Simulation summary

Formula & System & Functional & Remark & Result \\
\hline
MgCp2 adsorbed on θ-TaN(0001), with a full layer of NH in the places of the next N & associative (non-dissociative) adsorption at 1.12 nm⁻² & r²SCAN+rVV10 & not checked against measurements; an idealized termination & E_ads (negative for stable adsorption) -0.59 eV \\
acetylacetone (enol) adsorbed on bare GaAs(110) & coverage 0.74 per nm², intact & ωB97M-V//r²SCAN+rVV10 & the same calculation in r2SCAN+rVV10 missed its lab check & E_ads (negative for stable adsorption) -1.17 eV \\
aniline adsorbed on bare bixbyite Y2O3(111) & associative (non-dissociative) adsorption at 0.52 nm⁻² & HSE06-D3//r²SCAN+rVV10 & - & E_ads (negative for stable adsorption) -1.92 eV \\
adsorbed SF4 on unpassivated Ge(100) with a p(2×2) buckled-dimer reconstruction & associative (non-dissociative) adsorption at 0.78 nm⁻² & r²SCAN+rVV10 & this method missed its lab check; at best metastable, as a reacted form is lower in r2SCAN+rVV10 & E_ads (negative for stable adsorption) -0.55 eV \\
atomic N adsorbed on amorphous SiO2 with 2.1 OSiMe3 and 2.1 OH per nm² & 0.69/nm² coverage & RPBE-D3//r²SCAN+rVV10 & not checked against measurements; distant slab atoms move, so it may depend on the cell's size; one small patch, and a learned potential made the glass; the surface is metastable, as it has a lower form; at best metastable, as a reacted form is lower in r2SCAN+rVV10; a bond of the surface opens & E_ads (negative for stable adsorption) -1.42 eV; adsorption energy per half N2 molecule consumed, free N2 as reference 3.64 eV \\
CF3COOH on amorphous Si3N4 bearing NH2 and NH at 4.3 and 4.3 per nm², respectively & associative (non-dissociative) adsorption at 0.86 nm⁻² & r²SCAN+rVV10 & not checked against measurements; one small patch, and a learned potential made the glass; the surface is metastable, as it has a lower form; at best metastable, as a reacted form is lower in r2SCAN+rVV10 & E_ads (negative for stable adsorption) -1.04 eV \\
SiHMe3 adsorbed on a free monolayer of WSe2 & coverage 0.66 per nm², intact & RPBE-D3//r²SCAN+rVV10 & not checked against measurements & E_ads (negative for stable adsorption) -0.44 eV \\
MeOH adsorbed on amorphous HfO2 with 6.7 OH per nm² & associative (non-dissociative) adsorption at 0.84 nm⁻² & r²SCAN+rVV10 & not checked against measurements; one small patch, and a learned potential made the glass & E_ads (negative for stable adsorption) -1.14 eV \\
C2H6 adsorbed on Al-terminated θ-CuAl2(001) & - & r²SCAN+rVV10//rev-vdW-DF2 & the same calculation in rev-vdW-DF2 missed its lab check & adsorption energy (negative values indicate binding) -0.20 eV; formation energy with CH4(g) and H2(g) as reference states 0.60 eV \\
Mo(N(CH3)2)4 adsorbed on Si-terminated tetragonal MoSi2(112) precovered with 15.7 Si per nm² & supercell area of 1.65 nm² & RPBE//rev-vdW-DF2 & the same calculation in rev-vdW-DF2 missed its lab check on clean surfaces; the surface itself rearranges; the layer rearranges into a lower form than its reference; an adsorbed state may be short-lived; the search may have missed a lower arrangement of the layer; the layer is metastable & adsorption energy (negative values indicate binding) -0.32 eV \\
HCl adsorbed on hydroxylated α-Al2O3(0001), with 15.3 bridging OH per nm² & coverage 0.73 per nm², intact & RPA+rSE@PBEsol//r²SCAN+rVV10 & not checked against measurements; at best metastable, as a reacted form is lower in r2SCAN+rVV10 & E_ads (negative for stable adsorption) -0.36 eV \\
Ti(OiPr)4 adsorbed on amorphous InGaZnO4 with 6.9 OH per nm² & associative (non-dissociative) adsorption at 0.43 nm⁻² & rev-vdW-DF2//r²SCAN+rVV10 & not checked against measurements; partly dissociated, with a bond stretched by over 18%; one small patch, and a learned potential made the glass; the surface is metastable, as it has a lower form; a bond of the surface opens & E_ads (negative for stable adsorption) -2.29 eV \\